Calculated properties

HSE06 on r2SCAN geometries gives an In atom (bonded to 5 O; 3.40 Å from the defect) at interstitial H (charge -1; as H on metal; nearest metals Zn at 1.6 Å, Zn at 1.8 Å, Zn at 2.5 Å, In at 2.9 Å and Zn at 3.3 Å) in a-InZnO (In:Zn = 1:2) (remark: such values missed their lab check, which had only other elements; a learned potential made the glass; usually not the lowest form at this charge) a ¹¹⁵In quadrupolar coupling constant C_Q of 121 MHz.

ωB97M-V/C-PCM//B3LYP-D4 predicts that the Si–N bond-breaking step in the wet etching of SiCN (modeled by the Si(CH3)3-NHSiH3 cluster) by aqueous HF with H3PO4 (3 further explicit waters, etchant at 1 mol/L, its parts already together, direct path with no adduct) (remark: this method missed its lab check) has a reactant-complex free energy at 25 °C, referenced to the free reactants of 9.1 kJ/mol, a Gibbs energy of activation Δ‡G at 25 °C referenced to the separated reactants (Si–F bond making, Si–N bond breaking, hydrogen transfer) of 51.4 kJ/mol and a Gibbs free energy of the product complex relative to the separated reactants at 25 °C of -36.9 kJ/mol.

BEEF-vdW on rev-vdW-DF2 geometries gives an ordered monolayer of the thiol C8H18S (R-SH → RS* + H*, R = octyl, H* on a surface anion) on bare α-Al2O3(1-102) (2.74 molecules per nm², 2 per cell) (remark: this kind of calculation missed its lab check; such changes were mostly too negative) a work function shift ΔΦ on coating (vacuum-level step, excluding band bending) of 0.08 eV.

binary-encounter-Bethe (BEB) theory on Hartree-Fock orbitals with an ωB97M-V threshold predicts that gaseous Mn(OH)(hfac) (name: (hexafluoroacetylacetonato)(hydroxo)manganese) (remark: not checked against measurements) has a Maxwellian electron-impact ionization rate coefficient at Te = 2 eV of 1.5e-16 m³/s, a Maxwellian electron-impact ionization rate coefficient at Te = 3 eV of 1.4e-15 m³/s, a Maxwellian electron-impact ionization rate coefficient at Te = 5 eV of 1.2e-14 m³/s and a Maxwellian electron-impact ionization rate coefficient at Te = 10 eV of 8.2e-14 m³/s.

rev-vdW-DF2//r2SCAN+rVV10 predicts that the reaction O-In(acac)2* + H2O → O-In(OH)(acac)* + Hacac (co-reactant's ligand exchange; following O-H* + In(acac)3 → O-In(acac)2* + Hacac; the grafted In is bonded to two O of the surface) on amorphous InGaZnO4 surface with an OH density of 6.9 nm⁻² (1.16 nm² cell) (remark: not checked against measurements; one patch of a glass that a learned potential made) has an E_rxn at the most stable site found (separated products vs. separated reactants) of 0.30 eV.

rev-vdW-DF2 predicts that the band of the Si-O stretch of OH bonded to Si (mixed with the motion of the slab's own bonds; 2 modes per cell) at the reacting site after the step O-H* + BCl3 → O-BCl2* + HCl on OH-terminated α-cristobalite SiO2(101) with 4.9 single Si-OH groups per nm² (1.6 nm² cell) (remark: not checked against measurements; the product may have lower forms) has an out-of-plane IR intensity per cell of 21 km/mol.

HSE06 on r2SCAN geometries predicts that an O atom (bonded to 1 Ga and 3 Zn at 1.87 to 2.07 Å) in a-GaZnO (Ga:Zn = 1:1) (defect-free, quenched sample 7) (remark: such values missed their lab check; a learned potential made the glass) has a ¹⁷O quadrupolar coupling constant C_Q of 3.22 MHz.

r2SCAN+rVV10 gives the reaction H2O(g) → OH* + H* (dissociative adsorption; OH goes to the Ga atom and H to the As atom) at a threefold atom at the trench's edge and the dimer atom that it bears (bare Ga and bare As) on clean GaAs(001) with the β2(2×4) reconstruction (2.55 nm² cell) a ΔZPE‡ (transition state minus adsorbed state) of -0.17 eV, a zero-point vibrational energy (ZPVE) correction to the TS energy, relative to the separated reactants of -0.08 eV, a change in zero-point energy on adsorption, before reaction of 0.09 eV and a zero-point correction to ΔE_rxn, from the separated reactants to the product of -0.02 eV.

PBEsol on HSE06 geometries predicts that Al on C's site next to Be on C's site in C [Fd-3m] (charge +1, spin 1, about C3v symmetry, nucleus: C with 4 C at 1.52 to 1.55 Å, 1.52 Å from the atom with the most spin, mean of 6 alike) has an isotropic HFCC for ¹³C of -1.64 MHz, a ¹³C anisotropic hyperfine parameter b (A∥ = a + 2b) of 1.61 MHz and a spin density integrated over the atom's Voronoi cell of 0.022 electrons.

CCSD(T)//ωB97X-D3(BJ) gives the gas-phase dissociative ionization e⁻ + TeMe(NHtBu) → Te(NHtBu)⁺ + CH3 + 2 e⁻ (remark: not checked against measurements; a ground state's spin is unsure) a thermodynamic threshold energy at 0 K of 9.55 eV.

PBEsol on HSE06 geometries gives an O monovacancy neighboring Si incorporated on the Hf sublattice (VO–SiHf) in polar orthorhombic HfO2 [Pca2_1] (charge -1, spin 1/2, on the O site with 3 Hf at a mean 2.10 Å, about C1 symmetry, nucleus: O with 1 Si at 1.75 Å and 2 Hf at 2.08 to 2.24 Å, 1.75 Å from the atom with the most spin) (remark: the electron may be partly the host's own) a ¹⁷O Fermi contact term of -13.7 MHz, an anisotropic ¹⁷O hyperfine coupling constant b (A∥ = a + 2b) of -5.00 MHz and a spin density integrated over the atom's Voronoi cell of 0.037 electrons.

harmonic transition-state theory on RPBE//rev-vdW-DF2 predicts that the reaction HCl* → Cl* + H* on Ni-terminated δ-Ni2Si(100) (axes b < a < c) precovered with 2.9 PF3 per nm² (1.05 nm² cell) (remark: any barrier to entering the layer is left out) has a log10 of the reactive sticking coefficient at 300 °C, neglecting site blocking by the layer of -3.4.

TASK predicts that an O vacancy near the interface of HfO2 on In-terminated InP(001) (1.2 Å into the amorphous HfO2 from interface 1, the upper cation-terminated (001) face of InP against HfO2, at a site bonded to 2 Hf + 1 In) (remark: one site in one model; shallow levels aren't counted; a nearby site is lower; a lower state of another sort isn't counted; a lower structure may be missing) has a stable charge state q at EF = EV (InP) of 2 e and a stable charge q at the InP conduction-band edge Fermi level position of 0.00 e.

ωB97M-V//r2SCAN+rVV10 gives the reaction AsHC(CH3)3* → AsH* + H* + CH2C(CH3)2(g) (β-hydride elimination; the group's β H atom goes to a surface Sb atom that is three or more bonds from its site) at two bonded surface atoms (Ga-AsHC(CH3)3 and Sb-H) on otherwise clean GaSb(110) surface (1.58 nm² cell) (remark: not checked against measurements) a reaction energy including product desorption of 2.39 eV.

r2SCAN gives a Ga atom (bonded to 4 O; 3.56 Å from the defect) at an O vacancy holding one H (charge -1; as H on metal; the missing O was bonded to 2 Ga and 1 Zn; nearest metals Ga at 1.5 Å, Ga at 1.7 Å, Zn at 2.3 Å, Ga at 3.2 Å and Ga at 3.3 Å) in amorphous multicomponent oxide with In, Ga and Zn cations in a mole ratio of 1:3:2 (remark: not checked against measurements; a learned potential made the glass; metals trap two of the electrons, and in HSE06 such forms are almost never as stable as charge +1; without the cell's charged background, about 0.2 eV higher per unit of positive charge; with the core hole its sign may differ) a Ga 1s BE shift (initial state only) vs. mean Ga BE of the defect-free film of 0.08 eV and a Ga 1s BE shift (initial state only, same atom, defective minus pristine) of -0.08 eV.

optB86b-vdW on r2SCAN geometries predicts that Cd migration by the vacancy mechanism in Ti2AlC [P63/mmc] (on Al's site, paired with a vacancy of Al) (remark: not checked against measurements; activation energies built on it missed their lab check) has a migration barrier within the (001) plane of 0.79 eV and a highest transition-state energy among the impurity hops, referenced to the ground-state impurity–vacancy complex of 0.54 eV.

harmonic transition-state theory on optB88-vdW//rev-vdW-DF2 gives the reaction (CH3)2NNH2* → CH3N(CH2)NH2* + H* on Mo(110) precovered with 2.3 acac per nm² (1.75 nm² cell, acac: acetylacetonate) (remark: the same calculation in rev-vdW-DF2 missed its lab check on clean surfaces' barriers; the layer has a lower arrangement that the search missed; any barrier to entering the layer is left out; may be too fast, as any rise to the separated fragments isn't counted) a log10 of the reactive sticking coefficient at 300 °C, neglecting site blocking by the layer of -0.2.

LAK on r2SCAN geometries gives an In atom (bonded to 6 O; to 5 O without the defect; 3.70 Å from the defect) at an O vacancy holding one H (charge +1; as H on metal; the missing O was bonded to 4 In and 1 Zn; nearest metals Zn at 2.1 Å, In at 2.3 Å, In at 2.3 Å, In at 2.5 Å and In at 2.7 Å) in amorphous In-Zn oxide (In:Zn = 2:1) (remark: such values missed their lab check, which had only other elements; a learned potential made the glass) a ¹¹⁵In quadrupolar coupling constant C_Q of 123 MHz.

rev-vdW-DF2 predicts that the splitting of surface-bound HCOOH into surface-bound HCOO and H on the iridium (111) surface already carrying 1.2 ethylcyclopentadienyl ligands per square nanometer (1.61 nm² cell) (remark: this method missed its lab check on clean surfaces' barriers; any barrier to entering the layer is left out) has an apparent activation energy relative to the gas-phase reactant of -0.47 eV.

LAK on r2SCAN geometries predicts that heavily bromine-doped SnO2 (P42/mnm) with 1.04% oxygen-site substitution (5.7×10²⁰ cm⁻³) (periodic array of neutral dopants, at the undoped r2SCAN lattice, site symmetry mm2, no spin-orbit coupling) (remark: not checked against measurements; another form is close in energy, and other methods may prefer it) has an electron Fermi energy referenced to the conduction band edge of 0.852 eV.

r2SCAN with a full core hole gives an O atom (neighbours Ga at 1.82 Å (which has 5 O), Ga at 1.97 Å (5 O), In at 2.09 Å (5 O)) in amorphous In-Ga oxide (In:Ga = 1:2) (defect-free, quenched sample 5, 1 eV broadening, energy scale calibrated to ZnO's measured peak) (remark: such values missed their lab check; a learned potential made the glass) an E_onset (O K-edge, σ = 0.25 Mb) of 531.75 eV, an intensity-weighted mean energy of the O K-edge absorption (528–548 eV) of 539.12 eV, a 1st peak energy in O K-XANES (of 2 peaks) of 536.1 eV and a position of the 2nd of 2 oxygen K-edge absorption peaks of 538.8 eV.

ωB97X-D3(BJ) predicts that the product complex of the gas-phase protolysis RuCl2(CO)3 + HI → RuClI(CO)3 + HCl (singlet) has a Ru–Cl separation for the bond that undergoes scission in the reaction of 2.52 Å, a Mayer bond order of the reaction's scissile Ru–Cl bond of 0.47, a H–I separation for the bond that undergoes scission in the reaction of 3.63 Å, a Mayer bond order of the reaction's scissile H–I bond of 0.00, a Ru–I separation for the bond created by the reaction of 2.66 Å and a Ru-I Mayer bond order (bond formed by the reaction) of 0.94.

RPBE on r2SCAN geometries gives Ge migration by the vacancy mechanism in Ta2N [P-31m] (on Ta's site, paired with a vacancy of Ta) (remark: not checked against measurements; activation energies built on it missed their lab check) an Em along [001] of 3.67 eV, an Em (3D), upper bound of 3.75 eV and a highest transition-state energy among the impurity hops, referenced to the ground-state impurity–vacancy complex of 3.67 eV.

LAK on r2SCAN geometries gives a Zn atom (bonded to 4 O; 3.42 Å from the defect) at interstitial H (charge -1; as a hydroxyl; nearest metals Zn at 2.4 Å, Zn at 2.5 Å, Ga at 2.6 Å, Zn at 2.7 Å and Ga at 3.2 Å) in a-GaZnO (Ga:Zn = 1:2) (remark: such values missed their lab check; a learned potential made the glass; the structure isn't a minimum in HSE06; metals trap two of the electrons, and in HSE06 such forms are almost never as stable as charge +1; includes a lasting rearrangement of the glass) a ⁶⁷Zn C_Q of 16.3 MHz.

r2SCAN predicts that an extra Be atom in amorphous Ni50Zr50 (relaxed from the largest voids, mean over sites) (remark: not checked against measurements; a learned potential made the glass) has an E_sol (ref. bulk Be) of -0.11 eV.

ωB97M-V//ωB97X-D3(BJ) gives the gas-phase ligand exchange TaH3I2 + BH3 → TaH4I + BH2I (remark: not checked against measurements) a ΔH_rxn at 298 K of 111.2 kJ/mol, a reaction Gibbs energy ΔrG at 100 °C and 1 bar of 106.1 kJ/mol, a reaction Gibbs energy ΔrG at 200 °C and 1 bar of 104.1 kJ/mol, a reaction Gibbs energy ΔrG at 300 °C and 1 bar of 101.9 kJ/mol and a reaction Gibbs energy ΔrG at 400 °C and 1 bar of 99.6 kJ/mol.

r2SCAN gives one additional S atom incorporated in an amorphous TaN matrix (in one cell, at the most stable site, with nearby atoms Ta 2.37, Ta 2.43, Ta 2.46, Ta 2.67 Å away, without zero-point energy) (remark: not checked against measurements; the glass itself settled at a site, which makes this unsure; a most stable site has a host atom moved to another place, and a lower one may have been missed; a learned potential made the glass) a solution energy E_sol at the lowest-energy site (per atom, referenced to triplet S2 gas) of -2.00 eV.

r2SCAN predicts that an O atom (bonded to 4 In; 2.60 Å from the defect) at an O vacancy holding two H (charge +2; as one H on metal and a hydroxyl; the missing O was bonded to 4 In; nearest metals In at 2.1 Å, In at 2.3 Å, In at 2.5 Å, In at 2.6 Å and Ga at 3.3 Å) in amorphous multicomponent oxide with In, Ga and Zn cations in a mole ratio of 4:1:1 (remark: not checked against measurements; a learned potential made the glass; without the cell's charged background, about 0.2 eV higher per unit of positive charge; with the core hole its sign may differ) has an O 1s BE shift (initial state only) vs. mean O BE of the defect-free film of 0.33 eV and an O 1s BE shift (initial state only, same atom, defective minus pristine) of 0.39 eV.

HSE06 predicts that Zn on Ti's site in anatase TiO2 [I41/amd] (net spin 2 μB at charge +2 and 1 μB at charge +1) (remark: the same atoms are lower as another defect; the carrier changes its orbital on the way; the host also self-traps holes; from an extrapolated curve; such barriers missed their lab check, and real ones can be far lower) has a classical hole capture barrier at charge +1 from the configuration coordinate diagram of 0.08 eV.

r2SCAN gives diffusion of interstitial Mn in cubic Sc2O3 [Ia-3] (path: the lowest for long-range travel, charge +3) (remark: a rival form or path lies close; the supercell may bias an open shell's anisotropy; not checked against measurements) a migration energy Em at ΔV/V0 = -1.5% (hydrostatic) of 1.031 eV, a migration energy Em at ΔV/V0 = +1.5% (hydrostatic) of 0.851 eV, a lowest migration barrier over all orientations under -2% biaxial strain in the (001) plane of 1.071 eV, a lowest migration barrier over all orientations under +2% biaxial strain in the (001) plane of 0.586 eV, a diffusion barrier for the most favourable orientation under uniaxial [110] loading, strain -1% of 0.951 eV and a diffusion barrier for the most favourable orientation under uniaxial [110] loading, strain +1% of 0.797 eV.

r2SCAN+rVV10 predicts that Zn-W co-doped h-BN-like GaN (12.5% Zn, 4.17% W of cation sites), constrained to be planar (stress-free, one quasi-random Ga40Zn6W2N48 cell) has an ECN(N) of 3.5 and an average bond length of N of 1.945 Å.

r2SCAN on HSE06 geometries gives H at an interstitial site neighboring W incorporated on the Hf sublattice (H_i–W_Hf) in ordered Hf0.5Zr0.5O2 [Pc] (polar orthorhombic phase, Hf and Zr in alternate (001) planes, charge -2, spin 1/2, about C1 symmetry, nucleus: Zr with 7 O at 2.03 to 2.35 Å, 3.76 Å from the atom with the most spin) (remark: hardly checked against measurements for such a metal; the isotropic part lacks core polarization; in a test radical the isotropic part was over 25% off the all-electron value) a ⁹¹Zr dipolar hyperfine term T (A∥ = a_iso + 2T) of -0.66 MHz.